Simulation summary

Crystal & Method & Remark & Highest zone-center phonon [cm⁻¹] \\
\hline
cubic cesium cadmium chloride & MACE-MPA-0 (machine-learned potential) & without LO-TO splitting & 198 \\